| Formula | Space group | Case | Theory | Remark | Substitution energy [eV] |
|---|---|---|---|---|---|
| Nb3LiO8 | No. 63 | Pt atom occupying a Li lattice site (PtLi), 1 of 4 replaced | GGA-PBEsol | - | 4.85 |
| Ni | - | substitutional Cr dopant (CrNi), 1 of 27 replaced | MACE-MPA-0 (machine-learned potential) | - | 0.10 |
| CoTa2 | No. 140 | Ni atom occupying a Co lattice site (NiCo), 1 of 8 replaced | GGA-PBEsol | - | 0.01 |
| Ni3PdPt2Fe2 | No. 99 | Li atom occupying a Ni lattice site (LiNi) (next to 4 Fe, 6 Ni and 2 Pd), 1 of 12 replaced | r²SCAN | - | 0.21 |
| WBaO4 | No. 11 | S atom occupying an O lattice site (SO) (site 2 of 3), 1 of 16 replaced | revTPSS | doubtful: it includes the strain energy of another functional's geometry | 2.48 |
| ordered Cd0.5Hg0.5Se0.5Te0.5 | No. 156 | Sb atom occupying a Se lattice site (SbSe) (site 1 of 3), 1 of 9 replaced | MACE-MPA-0 (machine-learned potential) | - | 0.94 |
| PbPd2La2 | No. 127 | Sn atom occupying a Pb lattice site (SnPb), 1 of 6 replaced | GAM | doubtful: it includes the strain energy of another functional's geometry | -0.53 |
| TiSi2-type Al2Ru | - | Na atom occupying an Al lattice site (NaAl), 1 of 32 replaced | AM05 | doubtful: it includes the strain energy of another functional's geometry | 4.03 |
| stannite Cu2ZnGeS4 | I-42m | C substituting for Zn, 1 in 5 | LDA | doubtful: it includes the strain energy of another functional's geometry | 5.83 |
| tetragonal TiPbO3 | - | Li atom occupying a Ti lattice site (LiTi), 1 of 6 replaced | r²SCAN+SOC | - | 8.30 |
| ordered AgGaSe1.5Te0.5 | No. 5 | Sb atom occupying a Se lattice site (SbSe) (site 1 of 2), 1 of 12 replaced | LDA | doubtful: it includes the strain energy of another functional's geometry | 1.40 |
| C15 Cr2Nb | - | Ru atom occupying a Cr lattice site (RuCr), 1 of 16 replaced | HSE | doubtful: it includes the strain energy of another functional's geometry | -1.28 |
| Rh3Sc2Y | No. 123 | Au atom occupying a Rh lattice site (AuRh) (13-fold site), 1 of 12 replaced | r²SCAN+D3(BJ) | - | 0.45 |
| delafossite InCuO2 | - | Ir atom occupying a Cu lattice site (IrCu), 1 of 13 replaced | r²SCAN | - | 2.68 |
| ZnCd2SSe2 | No. 156 | Hg atom occupying a Zn lattice site (HgZn), 1 of 4 replaced | TPSS | doubtful: it includes the strain energy of another functional's geometry | 1.01 |
| O1-NiO2 | - | Au atom occupying a Ni lattice site (AuNi), 1 of 9 replaced | r²SCAN+rVV10 | - | 4.20 |